Computed values

When an O atom (neighbours In at 2.03 Å (which has 5 O), In at 2.15 Å (5 O), In at 2.28 Å (6 O)) in amorphous InGaZnO4 generated with a cooling rate of 270 K/ps (defect-free, melt-quenched sample 8) is calculated with r2SCAN meta-GGA (remark: not checked against measurements; a learned potential made the glass), the initial-state O 1s binding energy relative to the average for oxygen in the defect-free film is -0.04 eV.
When an O atom (bonded to 3 In and 1 Zn; 2.59 Å from the defect) at an O vacancy holding two H (charge +2; as one H on metal and a hydroxyl; the missing O was bonded to 2 In and 2 Zn; nearest metals In at 2.2 Å, In at 2.6 Å, Zn at 2.7 Å, Zn at 3.0 Å and In at 3.8 Å) in a-InGaZnO (In:Ga:Zn = 2:1:2) is calculated with r2SCAN meta-GGA (remark: not checked against measurements; a learned potential made the glass; the structure isn't a minimum in HSE06; without the cell's charged background, about 0.2 eV higher per unit of positive charge; with the core hole its sign may differ), the initial-state O 1s binding energy relative to the average for oxygen in the defect-free film is 0.27 eV and the initial-state O 1s core-level shift (CLS) from the same atom's binding energy in the pristine structure is 0.18 eV.
When an O atom (bonded to 1 In and 2 Ga; 3.32 Å from the defect) at interstitial H (charge +1; as a hydroxyl; nearest metals In at 2.4 Å, In at 2.6 Å, Ga at 2.7 Å, In at 3.1 Å and In at 3.3 Å) in a-InGaZnO (In:Ga:Zn = 2:2:1) is calculated with r2SCAN meta-GGA (remark: not checked against measurements; a learned potential made the glass; includes a lasting rearrangement of the glass; without the cell's charged background, about 0.2 eV higher per unit of positive charge; with the core hole its sign may differ), the initial-state O 1s binding energy relative to the average for oxygen in the defect-free film is 0.28 eV and the initial-state O 1s core-level shift (CLS) from the same atom's binding energy in the pristine structure is 0.22 eV.
We ran r2SCAN meta-GGA on an O atom (bonded to 1 In and 3 Zn; 3.83 Å from the defect) at an O vacancy (charge +2; the missing O was bonded to 1 In and 3 Zn; nearest metals Zn at 2.0 Å, Zn at 2.3 Å, In at 2.6 Å, Zn at 2.7 Å and Zn at 3.3 Å) in a-InZnO (In:Zn = 1:3) (remark: not checked against measurements; a learned potential made the glass; without the cell's charged background, about 0.2 eV higher per unit of positive charge; with the core hole its sign may differ) and found that its initial-state O 1s binding energy relative to the average for oxygen in the defect-free film is 0.13 eV and its initial-state O 1s core-level shift (CLS) from the same atom's binding energy in the pristine structure is -0.05 eV.
We ran r2SCAN meta-GGA on an O atom (bonded to 1 In, 1 Ga and 1 Zn; 3.72 Å from the defect) at interstitial H (charge -1; as H on metal; nearest metals Ga at 1.6 Å, In at 2.2 Å, Zn at 2.5 Å, In at 3.4 Å and Ga at 3.5 Å) in a-InGaZnO (In:Ga:Zn = 1:1:4) (remark: not checked against measurements; a learned potential made the glass; usually not the lowest form at this charge; includes a lasting rearrangement of the glass; without the cell's charged background, about 0.2 eV higher per unit of positive charge; with the core hole its sign may differ) and found that its initial-state O 1s binding energy relative to the average for oxygen in the defect-free film is 0.12 eV and its initial-state O 1s core-level shift (CLS) from the same atom's binding energy in the pristine structure is 0.06 eV.
We ran r2SCAN meta-GGA on an O atom (bonded to 1 In, 1 Ga and 1 Zn; 3.67 Å from the defect) at an O vacancy holding one H (charge +1; as H on metal; the missing O was bonded to 1 In, 1 Ga and 1 Zn; nearest metals Ga at 1.7 Å, Zn at 2.1 Å, In at 2.1 Å, In at 3.6 Å and In at 3.8 Å) in amorphous In-Ga-Zn oxide (In:Ga:Zn = 2:1:1) (remark: not checked against measurements; a learned potential made the glass; without the cell's charged background, about 0.2 eV higher per unit of positive charge; with the core hole its sign may differ) and found that its initial-state O 1s binding energy relative to the average for oxygen in the defect-free film is -0.17 eV and its initial-state O 1s core-level shift (CLS) from the same atom's binding energy in the pristine structure is 0.10 eV.
When an O atom (bonded to 3 In; 3.66 Å from the defect) at an O vacancy (charge 0; the missing O was bonded to 3 In; nearest metals In at 1.3 Å, In at 1.9 Å, In at 2.5 Å, In at 3.6 Å and In at 3.6 Å) in a-InGaZnO (In:Ga:Zn = 10:1:1) is calculated with r2SCAN meta-GGA (remark: not checked against measurements; a learned potential made the glass; includes a lasting rearrangement of the glass; with the core hole its sign may differ), the initial-state O 1s binding energy relative to the average for oxygen in the defect-free film is -0.13 eV and the initial-state O 1s core-level shift (CLS) from the same atom's binding energy in the pristine structure is -0.16 eV.
We ran r2SCAN meta-GGA on an O atom (bonded to 1 In, 1 Ga and 1 Zn; 3.12 Å from the defect) at an O vacancy (charge 0; the missing O was bonded to 1 In, 1 Ga and 1 Zn; nearest metals Zn at 1.5 Å, Ga at 1.6 Å, In at 2.5 Å, Ga at 3.1 Å and Ga at 3.1 Å) in amorphous In-Ga-Zn oxide (In:Ga:Zn = 1:3:2) (remark: not checked against measurements; a learned potential made the glass; with the core hole its sign may differ) and found that its initial-state O 1s binding energy relative to the average for oxygen in the defect-free film is 0.10 eV and its initial-state O 1s core-level shift (CLS) from the same atom's binding energy in the pristine structure is 0.17 eV.
We ran r2SCAN meta-GGA on an O atom (bonded to 2 In and 2 Zn; 3.05 Å from the defect) at an O vacancy (charge 0; the missing O was bonded to 2 In, 1 Ga and 1 Zn; nearest metals Ga at 1.7 Å, In at 2.1 Å, In at 2.4 Å, Zn at 2.7 Å and Zn at 2.9 Å) in a-InGaZnO (In:Ga:Zn = 2:1:3) (remark: not checked against measurements; a learned potential made the glass; it may ionize in a larger cell; with the core hole its sign may differ) and found that its initial-state O 1s binding energy relative to the average for oxygen in the defect-free film is -0.19 eV and its initial-state O 1s core-level shift (CLS) from the same atom's binding energy in the pristine structure is 0.17 eV.
When an O atom (bonded to 1 In and 2 Ga; 3.56 Å from the defect) at an O vacancy (charge 0; the missing O was bonded to 4 In; nearest metals In at 1.7 Å, In at 2.1 Å, In at 2.5 Å, In at 2.6 Å and Ga at 3.8 Å) in a-InGaO (In:Ga = 1:1) is calculated with r2SCAN meta-GGA (remark: not checked against measurements; a learned potential made the glass; includes a lasting rearrangement of the glass; with the core hole its sign may differ), the initial-state O 1s binding energy relative to the average for oxygen in the defect-free film is -0.23 eV and the initial-state O 1s core-level shift (CLS) from the same atom's binding energy in the pristine structure is -0.28 eV.
We ran r2SCAN meta-GGA on an O atom (bonded to 3 In and 1 Zn; 2.79 Å from the defect) at interstitial H (charge -1; as H on metal; nearest metals In at 1.8 Å, In at 1.9 Å, Zn at 2.9 Å, In at 3.0 Å and Zn at 3.4 Å) in a-InZnO (In:Zn = 2:1) (remark: not checked against measurements; a learned potential made the glass; usually not the lowest form at this charge; without the cell's charged background, about 0.2 eV higher per unit of positive charge; with the core hole its sign may differ) and found that its initial-state O 1s binding energy relative to the average for oxygen in the defect-free film is 0.47 eV and its initial-state O 1s core-level shift (CLS) from the same atom's binding energy in the pristine structure is -0.25 eV.
When an O atom (bonded to 2 In and 1 Ga; 3.35 Å from the defect) at an O vacancy (charge +2; the missing O was bonded to 3 In; nearest metals In at 2.6 Å, In at 2.6 Å, In at 2.7 Å, In at 3.1 Å and In at 3.5 Å) in amorphous In-Ga-Zn oxide (In:Ga:Zn = 3:1:1) is calculated with r2SCAN meta-GGA (remark: not checked against measurements; a learned potential made the glass; without the cell's charged background, about 0.2 eV higher per unit of positive charge; with the core hole its sign may differ), the initial-state O 1s binding energy relative to the average for oxygen in the defect-free film is 0.34 eV and the initial-state O 1s core-level shift (CLS) from the same atom's binding energy in the pristine structure is 0.10 eV.
When an O atom (bonded to 1 In and 2 Ga; 2.12 Å from the defect) at an O vacancy (charge +2; the missing O was bonded to 1 In, 2 Ga and 1 Zn; nearest metals Ga at 1.9 Å, Ga at 2.2 Å, Zn at 2.3 Å, In at 2.7 Å and Ga at 3.0 Å) in amorphous In-Ga-Zn oxide (In:Ga:Zn = 2:3:1) is calculated with r2SCAN meta-GGA (remark: not checked against measurements; a learned potential made the glass; without the cell's charged background, about 0.2 eV higher per unit of positive charge; with the core hole its sign may differ), the initial-state O 1s binding energy relative to the average for oxygen in the defect-free film is 0.40 eV and the initial-state O 1s core-level shift (CLS) from the same atom's binding energy in the pristine structure is 0.87 eV.
When an O atom (bonded to 3 In; to 4 In without the defect; 2.74 Å from the defect) at an O vacancy (charge +2; the missing O was bonded to 3 In; nearest metals In at 2.5 Å, In at 2.7 Å, In at 2.8 Å, In at 2.9 Å and In at 3.6 Å) in amorphous In2O3 is calculated with r2SCAN meta-GGA (remark: not checked against measurements; a learned potential made the glass; without the cell's charged background, about 0.2 eV higher per unit of positive charge; with the core hole its sign may differ), the initial-state O 1s binding energy relative to the average for oxygen in the defect-free film is 0.16 eV and the initial-state O 1s core-level shift (CLS) from the same atom's binding energy in the pristine structure is 0.23 eV.
When an O atom (bonded to 4 In; 2.65 Å from the defect) at an O vacancy holding two H (charge +2; as one H on metal and a hydroxyl; the missing O was bonded to 3 In and 1 Ga; nearest metals In at 2.2 Å, In at 2.2 Å, In at 2.3 Å, Ga at 2.4 Å and In at 3.1 Å) in a-InGaZnO (In:Ga:Zn = 4:1:1) is calculated with r2SCAN meta-GGA (remark: not checked against measurements; a learned potential made the glass; without the cell's charged background, about 0.2 eV higher per unit of positive charge; with the core hole its sign may differ), the initial-state O 1s binding energy relative to the average for oxygen in the defect-free film is 0.19 eV and the initial-state O 1s core-level shift (CLS) from the same atom's binding energy in the pristine structure is 0.47 eV.
When an O atom (bonded to 1 In and 3 Zn; 3.07 Å from the defect) at interstitial H (charge +1; as a hydroxyl; nearest metals Zn at 2.4 Å, Zn at 2.4 Å, Zn at 2.6 Å, Zn at 2.7 Å and Zn at 2.7 Å) in a-InZnO (In:Zn = 1:5) is calculated with r2SCAN meta-GGA (remark: not checked against measurements; a learned potential made the glass; without the cell's charged background, about 0.2 eV higher per unit of positive charge; with the core hole its sign may differ), the initial-state O 1s binding energy relative to the average for oxygen in the defect-free film is -0.30 eV and the initial-state O 1s core-level shift (CLS) from the same atom's binding energy in the pristine structure is 0.15 eV.
We ran r2SCAN meta-GGA on interstitial H (charge -1) in a-InZnO (In:Zn = 1:1) (remark: not checked against measurements; a learned potential made the glass; without the cell's charged background, about 0.2 eV higher per unit of positive charge; with the core hole its sign may differ; some sites may ionize in a larger cell; some sites include a lasting rearrangement of the glass; most sites probably have a lower form) and found that its initial-state O 1s binding energy shift (averaged over O atoms within 4 Å of the defect, relative to the same atoms in the defect-free structure, mean of 16 sites) is -0.08 eV, its initial-state O 1s binding energy shift (averaged over O atoms within 4 Å of the defect, relative to the same atoms in the defect-free structure, minimum of 16 sites) is -0.20 eV and its initial-state O 1s BE shift (avg. over O within 4 Å of the defect vs. same atoms without it, max. of 16 sites) is 0.03 eV.
When an O atom (bonded to 1 Ga and 3 Zn; 2.65 Å from the defect) at interstitial H (charge -1; as H on metal; nearest metals Zn at 1.7 Å, Zn at 1.7 Å, Ga at 2.6 Å, Zn at 2.7 Å and Ga at 3.0 Å) in amorphous In-Ga-Zn oxide (In:Ga:Zn = 1:3:6) is calculated with r2SCAN meta-GGA (remark: not checked against measurements; a learned potential made the glass; usually not the lowest form at this charge; without the cell's charged background, about 0.2 eV higher per unit of positive charge; with the core hole its sign may differ), the initial-state O 1s binding energy relative to the average for oxygen in the defect-free film is -0.15 eV and the initial-state O 1s core-level shift (CLS) from the same atom's binding energy in the pristine structure is -0.14 eV.
We ran r2SCAN meta-GGA on an O atom (bonded to 3 In and 1 Ga; 2.86 Å from the defect) at an O vacancy holding one H (charge -1; as H on metal; the missing O was bonded to 2 In and 1 Ga; nearest metals Ga at 1.5 Å, In at 2.0 Å, In at 2.4 Å, Ga at 3.0 Å and Ga at 3.4 Å) in a-InGaO (In:Ga = 1:2) (remark: not checked against measurements; a learned potential made the glass; metals trap two of the electrons, and in HSE06 such forms are almost never as stable as charge +1; without the cell's charged background, about 0.2 eV higher per unit of positive charge; with the core hole its sign may differ) and found that its initial-state O 1s binding energy relative to the average for oxygen in the defect-free film is -0.07 eV and its initial-state O 1s core-level shift (CLS) from the same atom's binding energy in the pristine structure is -0.37 eV.
We ran r2SCAN meta-GGA on an O atom (bonded to 1 In and 3 Zn; 2.58 Å from the defect) at an O vacancy holding one H (charge -1; as H on metal; the missing O was bonded to 1 In and 2 Zn; nearest metals Zn at 1.6 Å, Zn at 1.9 Å, In at 2.0 Å, Zn at 3.0 Å and Zn at 3.1 Å) in a-InGaZnO (In:Ga:Zn = 1:1:2) (remark: not checked against measurements; a learned potential made the glass; it may ionize in a larger cell; metals trap two of the electrons, and in HSE06 such forms are almost never as stable as charge +1; without the cell's charged background, about 0.2 eV higher per unit of positive charge; with the core hole its sign may differ) and found that its initial-state O 1s binding energy relative to the average for oxygen in the defect-free film is -0.41 eV and its initial-state O 1s core-level shift (CLS) from the same atom's binding energy in the pristine structure is 0.02 eV.
We ran r2SCAN meta-GGA on an O atom (bonded to 2 Ga and 1 Zn; 3.38 Å from the defect) at an O vacancy (charge 0; the missing O was bonded to 3 Ga; nearest metals Ga at 1.6 Å, Ga at 1.7 Å, Ga at 2.4 Å, Ga at 2.8 Å and Zn at 3.1 Å) in a-GaZnO (Ga:Zn = 2:1) (remark: not checked against measurements; a learned potential made the glass; includes a lasting rearrangement of the glass; with the core hole its sign may differ) and found that its initial-state O 1s binding energy relative to the average for oxygen in the defect-free film is 0.29 eV and its initial-state O 1s core-level shift (CLS) from the same atom's binding energy in the pristine structure is 0.09 eV.
When an O atom (bonded to 2 In and 2 Zn; to 2 In and 1 Zn without the defect; 3.66 Å from the defect) at an O vacancy holding one H (charge +1; as H on metal; the missing O was bonded to 2 In and 2 Zn; nearest metals Zn at 1.8 Å, In at 2.1 Å, In at 2.5 Å, Zn at 2.6 Å and In at 3.1 Å) in a-InGaZnO (In:Ga:Zn = 3:1:2) is calculated with r2SCAN meta-GGA (remark: not checked against measurements; a learned potential made the glass; without the cell's charged background, about 0.2 eV higher per unit of positive charge; with the core hole its sign may differ), the initial-state O 1s binding energy relative to the average for oxygen in the defect-free film is 0.20 eV and the initial-state O 1s core-level shift (CLS) from the same atom's binding energy in the pristine structure is 0.30 eV.
We ran r2SCAN meta-GGA on an O atom (bonded to 1 In, 1 Ga and 2 Zn; to 1 In, 1 Ga and 1 Zn without the defect; 2.80 Å from the defect) at an O vacancy holding two H (charge 0; as two H on metals; the missing O was bonded to 2 In and 2 Ga; nearest metals Ga at 1.7 Å, Ga at 2.2 Å, In at 2.4 Å, In at 2.4 Å and Zn at 3.6 Å) in a-InGaZnO (In:Ga:Zn = 4:2:3) (remark: not checked against measurements; a learned potential made the glass; with the core hole its sign may differ) and found that its initial-state O 1s binding energy relative to the average for oxygen in the defect-free film is -0.16 eV and its initial-state O 1s core-level shift (CLS) from the same atom's binding energy in the pristine structure is 0.13 eV.
We ran r2SCAN meta-GGA on an O atom (bonded to 1 Ga and 2 Zn; to 1 Ga and 3 Zn without the defect; 2.64 Å from the defect) at an O vacancy (charge +2; the missing O was bonded to 1 Ga and 3 Zn; nearest metals Zn at 2.3 Å, Zn at 2.4 Å, Ga at 2.7 Å, Zn at 2.7 Å and Zn at 3.2 Å) in a-GaZnO (Ga:Zn = 1:5) (remark: not checked against measurements; a learned potential made the glass; without the cell's charged background, about 0.2 eV higher per unit of positive charge; with the core hole its sign may differ) and found that its initial-state O 1s binding energy relative to the average for oxygen in the defect-free film is 0.17 eV and its initial-state O 1s core-level shift (CLS) from the same atom's binding energy in the pristine structure is -0.06 eV.